Calculated properties

Calculations on intermetallic LaAg10Al2 in Fmmm, no. 69 with DFT-r2SCAN yield a spectral extent of optical hyperbolicity of 0.00 eV and an average imaginary part of the interband relative permittivity (800–2500 nm) of 56.
Calculations on intermetallic Zr6IrIn in R-3, no. 148 with DFT-r2SCAN yield a spectral extent of optical hyperbolicity of 0.00 eV and an average imaginary part of the interband relative permittivity (800–2500 nm) of 46.
Calculations on intermetallic YRhIn5 in P4/mmm, no. 123 with DFT-r2SCAN yield a spectral extent of optical hyperbolicity of 0.00 eV and an average imaginary part of the interband relative permittivity (800–2500 nm) of 29.
With DFT-r2SCAN, we obtain for intermetallic ScCu2Zn9 in P6/mmm, no. 191 a spectral extent of optical hyperbolicity of 0.00 eV and an average imaginary part of the interband relative permittivity (800–2500 nm) of 53.
With DFT-r2SCAN, we obtain for Y6C2NTe3 in C2/m, no. 12 a spectral extent of optical hyperbolicity of 0.30 eV and an average imaginary part of the interband relative permittivity (800–2500 nm) of 0.66.
Calculations on intermetallic La2Au2Zn15 in R-3m, no. 166 with DFT-r2SCAN yield a spectral extent of optical hyperbolicity of 0.00 eV and an average imaginary part of the interband relative permittivity (800–2500 nm) of 57.
Calculations on intermetallic CaInBi2 in P4/mmm, no. 123 with r2SCAN+rVV10 yield a spectral extent of optical hyperbolicity of 0.00 eV and an average imaginary part of the interband relative permittivity (800–2500 nm) of 46.
Calculations on intermetallic Ca3Pd4Al2 in C2/m, no. 12 with DFT-r2SCAN yield a spectral extent of optical hyperbolicity of 0.00 eV and an average imaginary part of the interband relative permittivity (800–2500 nm) of 31.
With DFT-r2SCAN, we obtain for LaNi4P3 in P4/mmm a spectral extent of optical hyperbolicity of 0.00 eV and an average imaginary part of the interband relative permittivity (800–2500 nm) of 37.
With r2SCAN+rVV10, we obtain for Y4Sb2TeSe in P2/m, no. 10 a spectral extent of optical hyperbolicity of 0.00 eV and an average imaginary part of the interband relative permittivity (800–2500 nm) of 2.1.
Calculations on intermetallic BaAu2Ga6 in P4/mmm, no. 123 with DFT-r2SCAN yield a spectral extent of optical hyperbolicity of 0.31 eV and an average imaginary part of the interband relative permittivity (800–2500 nm) of 62.
Calculations on intermetallic Sr2Ag3Au in Fmmm, no. 69 with DFT-r2SCAN yield a spectral extent of optical hyperbolicity of 0.00 eV and an average imaginary part of the interband relative permittivity (800–2500 nm) of 16.